{"compound": "Hf2TiO6", "space_group": "Immm", "system": "on the lattice of Hf2ZrO6", "method": "HSE", "computed smallest valence-to-conduction band gap at the same k-point [eV]": 2.984}
{"compound": "fluorite magnesium fluoride", "space_group": "Fm-3m, cubic", "method": "GW (G0W0@PBE)", "computed smallest valence-to-conduction band gap at the same k-point [eV]": 10.74, "expt.": "MgF2 (P42/mnm): band gap = 12.2 eV"}
{"compound": "Ge5Sn3", "space_group": "P3m1", "method": "PBE0", "remark": "doubtful: the step to a band edge, which was taken from another method's bands, may not hold here", "computed smallest valence-to-conduction band gap at the same k-point [eV]": 0.341}
{"compound": "PbSiP2", "space_group": "P3m1", "method": "HSEsol", "computed smallest valence-to-conduction band gap at the same k-point [eV]": 1.592}